First-principles data

Calculations on Ir on B's site in BN [F-43m] with HSE06 (remark: spin-orbit coupling matters here, and is left out; less sure for a partly filled d or f shell; the host's gap may be too narrow) yield a transition level above valence band (+2/+1) of 1.57 eV, a transition level below conduction band (+2/+1) of 4.22 eV, a transition level above valence band (+1/0) of 2.75 eV, a transition level below conduction band (+1/0) of 3.04 eV, a transition level above valence band (0/-1) of 3.74 eV and a transition level below conduction band (0/-1) of 2.05 eV.
Calculations on the point defect As_{Se} in ordered Mg0.25Zn0.75Se [No. 215] (ordered phase of the alloy) with HSE06 (remark: the host's gap may be too narrow; not checked against measurements) yield a transition level above valence band (+1/0) of 0.41 eV, a transition level below conduction band (+1/0) of 2.23 eV, a transition level above valence band (0/-1) of 0.95 eV and a transition level below conduction band (0/-1) of 1.69 eV.
Calculations on the S_{As}-v_{In} complex in CuAu-I ordered In0.5Ga0.5As [No. 115] (ordered alloy, ground-state structure in each charge state) with DD-r²SCAN (remark: not checked against measurements) yield a transition level above valence band (-1/-2) of 0.49 eV, a pressure coefficient of the transition level's height above the valence band (-1/-2) of 6 meV/GPa and a pressure coefficient of the transition level's depth below the conduction band (-1/-2) of 93 meV/GPa.
With HSE06, we obtain for the C_{Si}-Cl_{C} complex in 4H-silicon carbide (C_h–Si_k site pair, total magnetization 1 μ_B (q = 0) and 0 μ_B (q = -1)) (remark: the same atoms are lower as another defect; depends on the cell's size) a transition level above valence band (0/-1) of 2.91 eV and a transition level below conduction band (0/-1) of 0.23 eV.
With r2SCAN, we obtain for C on N's site next to Zr on Al's site in wurtzite AlN [P63mc] (in its lowest form at each charge) (remark: not checked against measurements) a transition level above valence band (+1/0) of 0.67 eV, a pressure coefficient of the transition level's height above the valence band (+1/0) of 2 meV/GPa and a pressure coefficient of the transition level's depth below the conduction band (+1/0) of 41 meV/GPa.
Calculations on the point defect Ir_{Nb} in ferroelectric lithium niobate with r²SCAN with HSE06 band edges (remark: spin-orbit coupling matters here, and is left out; less sure for a partly filled d or f shell; a charge may not be stable; the host's gap is unsure) yield a transition level above valence band (+4/+3) of 1.00 eV, a transition level below conduction band (+4/+3) of 4.03 eV, a transition level above valence band (+3/+2) of 1.12 eV, a transition level below conduction band (+3/+2) of 3.91 eV, a transition level above valence band (+2/+1) of 1.34 eV and a transition level below conduction band (+2/+1) of 3.69 eV.
Calculations on O at an interstitial site in amorphous In-Ga oxide (In:Ga = 1:5 at. ratio) (site in which it sits as a peroxide ion with charge 0, the two O atoms having Ga neighbours at 1.87, 2.12 Å and at 1.89 Å respectively) with HSE06 (remark: a learned potential made the glass; not checked against measurements, and a related check on crystals missed; one site in one model; includes a lasting rearrangement of the glass) yield a transition level above valence band (0/-2) of 1.70 eV.
With r²SCAN+rVV10 with HSE06 band edges + a hydrogenic model with r²SCAN's band mass, we obtain for Ba on Bi's site in rhombohedral Bi2Se3 [R-3m] (remark: spin-orbit coupling matters here, and is left out; this method missed its lab check) a transition level above valence band (0/-1) of 0.00 eV and a transition level below conduction band (0/-1) of 0.81 eV.
Calculations on a-SiOₓ, x = 1.5, with a single Ag interstitial (cell average, taking the minimum-energy configuration from each cell) with r2SCAN (remark: not checked against measurements; the glass is a bond-switching model; charge or spin leaves the guest in some cells) yield a transition level above valence band (+1/0) of 1.42 eV and a transition level above valence band (0/-1) of 2.17 eV.
Calculations on C on O's site in hexagonal La2O3 [P-3m1] (net spin 0 μB at charge +6 and 1 μB at charge +5, in a metastable form at charge +5) with HISS (remark: it has rearranged away from the named sites; one charge is never the lowest (negative U); an unsure charge correction; this method missed its lab check) yield a transition level above valence band (+6/+5) of 3.62 eV and a transition level below conduction band (+6/+5) of 2.27 eV.
With DD-RSH-CAM, we obtain for the point defect K_{Sc} in ordered Sc0.125Al0.875N [No. 8] (ordered phase of the alloy) a transition level above valence band (-1/-2) of 3.08 eV and a transition level below conduction band (-1/-2) of 2.92 eV.
With HISS, we obtain for the Al_{Zr}-H_{i} complex in ordered Hf0.5Zr0.5O2 [No. 7] (total spin moment of 0 μB in the 0 charge state and 1 μB in the -1 charge state) (remark: one charge is never the lowest (negative U); this method missed its lab check) a transition level above valence band (0/-1) of 6.06 eV and a transition level below conduction band (0/-1) of 0.44 eV.
With r2SCAN, we obtain for an extra Y atom in hydrogenated amorphous silicon carbonitride (SiCN:H) with 21% H (mean over cells' lowest sites) (remark: not checked against measurements; the glass is a bond-switching model; the guest binds to a flaw of the glass in some cells) a transition level above valence band (+1/0) of 2.21 eV.
With HSE06, we obtain for the point defect Ca_{Y} in beta-yttrium fluoride (remark: a lower state may be missing; the host's gap may be too narrow; not checked against measurements) a transition level above valence band (+1/0) of 0.36 eV, a transition level below conduction band (+1/0) of 9.87 eV, a transition level above valence band (0/-1) of 1.04 eV and a transition level below conduction band (0/-1) of 9.18 eV.
With r²SCAN with HSE06 band edges, we obtain for the point defect Ni_{Si} in zircon-type hafnium silicate (remark: less sure for a partly filled d or f shell; a lower state may be missing; an unsure finite-size correction; the host's gap may be too narrow; this method missed its lab check) a transition level above valence band (-2/-3) of 6.46 eV and a transition level below conduction band (-2/-3) of 0.79 eV.
With DD-r²SCAN, we obtain for the N_{O}-v_{Ga} complex in β-gallium(III) oxide [No. 12] (CN(Ga site) = 4 O at 1.84 Å on average, CN(O site) = 3 Ga at 1.87 Å on average, total moment 0 μ_B in the +2 charge state and 1 μ_B in the +1 charge state) (remark: one charge is never the lowest (negative U); the same atoms are lower as another defect; it has rearranged away from the named sites) a transition level above valence band (+2/+1) of 3.19 eV and a transition level below conduction band (+2/+1) of 2.35 eV.